First-principles data

* α-cristobalite SiO2(101) with 4.9 single silanols per nm², band of the bend of OH bonded to Si (mixed with the Si-O stretch of OH bonded to Si; the lower in wavenumber of 2 such; one mode per cell) at the reacting site after the step O-H* + SiMe3(OMe) → O-SiMe2(OMe)* + CH4, 1.6 nm² cell: rev-vdW-DF2 (remark: such values missed their lab check in r2SCAN+rVV10; the product may have lower forms) harmonic frequency 870 cm^-1
* β-Si₃N₄(0001) surface terminated with 6.0 NH₂ and 6.0 NH per nm², band of the O-C stretch of CH3 bonded to O (2 modes per cell) at the reacting site after the step N-H* + Si(nPr)(OMe)3 → N-Si(nPr)(OMe)2* + MeOH, 1.5 nm² surface cell: r2SCAN+rVV10 (remark: such values missed their lab check in r2SCAN+rVV10; the product may have lower forms) intensity-weighted mean harmonic frequency 1093 cm^-1
* bare amorphous InGaZnO4, band of the rock of CH3 bonded to two Zn (mixed with the motion of the slab's own bonds; the lower in wavenumber of 2 such; one mode per cell) at the reacting site after the step AlMe2* → AlMe* + Me* (earlier: AlMe3 monomer dissociates at its bond to Me), 1.2 nm² cell: r2SCAN+rVV10 (remark: such values missed their lab check in r2SCAN+rVV10; one small patch, and a learned potential made the glass; the product may have lower forms) harmonic frequency 587 cm^-1
* hydroxylated monoclinic HfO2(-111), with 2.3 terminal OH and 2.3 bridging OH per nm², band of the torsion of OH bonded to Hf (mixed with the motion of the slab's own bonds; one mode per cell) at the reacting site before the step O-H* + TiCl4 → O-TiCl3* + HCl, 1.3 nm² cell: r2SCAN+rVV10 (remark: such values missed their lab check in r2SCAN+rVV10; less sure, as it couples to atoms that were held) harmonic frequency 552 cm^-1
* pristine Mo(110), band of the W-F stretch of F bonded to W (one mode per cell) at the reacting site after the step WF4* → WF3* + F* (earlier: WF6 dissociates at its bond to F, then the fragment gives F to the face), 1.1 nm² surface cell: DFT-PBEsol (remark: such values missed their lab check in r2SCAN+rVV10; the product may have lower forms) harmonic frequency 618 cm^-1
* pristine Ru(0001), band of the Ru-F stretch of F bonded to Ru and W (mixed with the skeletal bend at W bonded to five F and three Ru; one mode per cell) at the reacting site after the step WF6 → WF5* + F*, 1.0 nm² surface cell: DFT-PBEsol (remark: such values missed their lab check in r2SCAN+rVV10; the product may have lower forms) harmonic frequency 313 cm^-1
* bare hexagonal-structure La₂O₃(0001) slab, band of the antisymmetric N-C stretch of CH3 bonded to N (mixed with the rock of CH3 bonded to N; one mode per cell) at the reacting site after the step SiMe3(NMe2) → SiMe3* + NMe2*, 1.2 nm² surface cell: r2SCAN+rVV10 (remark: such values missed their lab check in r2SCAN+rVV10; the product may have lower forms) harmonic frequency 1157 cm^-1
* otherwise clean Si(111)-2×2 with adatoms, band of the Si-Cl stretch of Cl bonded to Si (mixed with the motion of the slab's own bonds; one mode per cell) at the reacting site before the step Cl* + H* → HCl(g) (at an adatom and the nearest rest atom (Si-Cl and Ge-H)), 1.5 nm² surface cell: r2SCAN+rVV10 harmonic frequency 543 cm^-1, harmonic frequency with H replaced by D 543 cm^-1